Calculated properties

SrSb$_{2}$ (110) (P2$_{1}$/m, monoclinic) (t$_{film}$ = 9.5 Å) was studied in r²SCAN+SOC, where its work function φ equals 4.15 eV.
Within PBEsol, HfRuGa (10-10) (P-62m, hexagonal) (t$_{film}$ = 18.2 Å) is found to have a work function φ of 4.35 eV.
Within MS0, NbMoN (11-20) (P3m1, trigonal) (t$_{film}$ = 6.2 Å) is found to have a work function φ of 3.54 eV.
MnIr$_{4}$ (110) (I4/m, tetragonal) (t$_{film}$ = 8.5 Å) was studied in HSE06 (remark: not the ground state), where its work function φ equals 5.15 eV.
Within PBEsol, Co$_{3}$Pt$_{4}$Cu (110) (P4/mmm, tetragonal) (t$_{film}$ = 3.8 Å) is found to have a work function φ of 5.34 eV.
Au$_{2}$Sn (101) (I4/mmm, tetragonal) (t$_{film}$ = 13.6 Å) was studied in PBEsol, where its work function φ equals 4.38 eV.
Within r2SCAN, YbMgSn (10-10) (P-62m, hexagonal) (t$_{film}$ = 13.0 Å) is found to have a work function φ of 3.15 eV.
Within rMS-RPBEl, MnRhP (001) (Pnma, orthorhombic) (t$_{film}$ = 14.0 Å) is found to have a work function φ of 4.26 eV.
Within PBEsol, TiCuAl (11-20) (P-6m2, hexagonal) (t$_{film}$ = 4.2 Å) is found to have a work function φ of 4.44 eV.
Sc$_{6}$RuP$_{2}$ (10-10) (P-62m, hexagonal) (t$_{film}$ = 6.2 Å) was studied in HSE06, where its work function φ equals 2.85 eV.
Within r²SCAN+SOC, Pt$_{4}$B (0001) (R-3m, rhombohedral) (t$_{film}$ = 21.0 Å) is found to have a work function φ of 5.53 eV.
Within PBEsol, Ti$_{3}$Ag (100) (P4/nmm, tetragonal) (t$_{film}$ = 8.6 Å) is found to have a work function φ of 3.60 eV.
CaY$_{2}$Cu (110) (P4/mmm, tetragonal) (t$_{film}$ = 12.4 Å) was studied in OFR2, where its work function φ equals 2.97 eV.
Ti$_{5}$Zn$_{4}$Al (110) (P4/mmm, tetragonal) (t$_{film}$ = 4.0 Å) was studied in PBEsol, where its work function φ equals 3.95 eV.
Ir$_{2}$RhCo$_{3}$ (11-20) (P3m1, trigonal) (t$_{film}$ = 6.6 Å) was studied in HSE06 (remark: doubtful), where its work function φ equals 4.37 eV.
Within LDA, Y$_{2}$Sb (101) (P4/nmm, tetragonal) (t$_{film}$ = 11.7 Å) is found to have a work function φ of 2.93 eV.
Within rMS-RPBEl, a slab cut parallel to the (010) plane of PbS$_{2}$ (thickness ≈ 10 Å, Mn substituted for the outermost Pb) is found to have a work function φ of 4.63 eV.
The (100) surface of GdIr2Si2 (I4/mmm) (8.1 Å film) was studied in HSE06 (remark: not the ground state), where its work function φ equals 4.33 eV.
Ta$_{2}$Ti$_{3}$C$_{5}$ (010) (Immm, orthorhombic) (t$_{film}$ = 6.5 Å) was studied in HSE06, where its work function φ equals 3.71 eV.
TiAl$_{5}$ (010) (C2/m, monoclinic) (t$_{film}$ = 4.3 Å) was studied in HSE06, where its work function φ equals 4.18 eV.
Within HISS, Nb$_{6}$Mo$_{5}$Mn (001) (Immm, orthorhombic) (t$_{film}$ = 20.2 Å) is found to have a work function φ of 4.69 eV.
Within PBEsol, a slab cut parallel to the (110) plane of PtHg (thickness ≈ 8 Å, Cd substituted for the outermost Hg) is found to have a work function φ of 4.60 eV.
Within PBEsol, PdPS (001) (P2$_{1}$3, cubic) (t$_{film}$ = 14.5 Å) is found to have a work function φ of 5.24 eV.
Within PBEsol, Ru$_{4}$Ni$_{3}$ (001) (C2/m, monoclinic) (t$_{film}$ = 15.2 Å) is found to have a work function φ of 4.80 eV.